Within DFT-r2SCAN, Chevrel-phase Mo6LuSe8 is found to have a real permittivity ε′ at 633 nm of 24 and a dielectric loss factor ε″ at 633 nm wavelength of 11.
Ba2HoB2O6Cl (P2_1/m, #11) was studied in r²SCAN shifted to the HSE06 gap, where its refractive index n (λ → ∞) equals 1.75, its optical dielectric constant equals 3.05, its index of refraction at 589 nm equals 1.77, its birefringence Δn at long wavelengths equals 0.065, its optical anisotropy Δn (589 nm) equals 0.068 and its Abbe value equals 55.
Cu2CrSiS4 (I-42m) was studied in DFT-r2SCAN, where its G-modulus equals 31.3 GPa, its modulus of elasticity in tension equals 83.3 GPa, its ν equals 0.33, its mass density equals 3.82 g/cm³, its bulk modulus equals 82.1 GPa and its universal anisotropy equals 0.39.
C9H14CdN3NaO10 (P-1) was studied in r²SCAN+rVV10 shifted to the HSE06 gap, where its index of refraction at 589 nm along a principal axis tilted 34° from a equals 1.58, its refractive index at 589 nm at 46° to the c axis equals 1.66 and its refractive index at 589 nm at 45° to the c axis equals 1.72.